With r²SCAN, we obtain for substitutional Si on the P site at a perfect screw dislocation in indium phosphide InP (#216) (Burgers vector 1/2⟨110⟩, line along ⟨110⟩, core structure: glide set, reconstructed with a double period, one defect per 16.7 Å of line) a distance from Si to its nearest atom (in the bulk, charge -1) of 2.53 Å and a Löwdin charge of Si (in the bulk, charge -1) of -0.29 e.